2H-molybdenum disulfide (P63/mmc), defect pair of phosphorus incorporated on the sulfur sublattice and a molybdenum vacancy (P_S–V_Mo), 2H polytype, at the measured lattice, charge -3, atom: P with 3 S at 2.08 to 2.60 Å and 2 Mo at 2.47 Å, part of the defect | PBEsol ΔSCF on r2SCAN geometries (remark: such values missed their lab check, which had only other elements; an unsure alignment) | P 2p core-level binding energy shift relative to substitutional P on the S site in charge state -1 0.56 eV
HfSiO4 (I41/amd), La on Hf's site next to P on Si's site, charge 0, atom: P with 4 O at 1.53 to 1.55 Å, part of the defect | HSE06 ΔSCF on r2SCAN geometries (remark: such values missed their lab check, which had only other elements) | P 2p core-level binding energy shift relative to substitutional P on the Si site in charge state +1 -0.49 eV